Calculated properties

compound; space group; system; method; d_min(Ni–Ni) [angstrom]
W4NiIr5Co6; P1; short dopant–dopant distance; r2SCAN; 2.607
Mn2NiPd9Ga2; Cm; short dopant–dopant distance; r2SCAN; 2.487
Sc2Co7NiAl2; Pm; far pair; r2SCAN; 4.751
Mg10NiRh7Bi2; I4/mmm; two widely spaced dopants; r2SCAN; 5.395